First-principles data

Task: estimate the r²SCAN on HSE06 geometries result for the P–O complex (P_{Ge}–Oᵢ) in zinc-blende Si₀.₅Ge₀.₅ [F-43m] (an ordered alloy, charge 0, spin 1/2, about Cs symmetry, nucleus: P with 1 O at 1.59 Å and 3 Si at 2.31 to 2.32 Å, part of the defect and with the most spin) (remark: this charge is never the stable one; probably depends on the cell's size; sensitive to the k-mesh; the isotropic part lacks core polarization).
Answer: isotropic hfcc a(³¹P) 335 MHz and ³¹P anisotropic hyperfine coupling constant b (A∥ = a + 2b) 35.7 MHz

Task: estimate the DD-PBE0 on HSE06 geometries result for a Nb atom occupying a Ga lattice site (Nb_{Ga}) in cubic gallium phosphide (charge +1, spin 1/2, about D2d symmetry, nucleus: P with 4 Ga at 2.35 to 2.36 Å, 5.96 Å from the atom with the most spin, mean of 8 alike) (remark: the isotropic part lacks core polarization).
Answer: isotropic hfcc a(³¹P) 6.34 MHz and ³¹P anisotropic hyperfine coupling constant b (A∥ = a + 2b) 1.02 MHz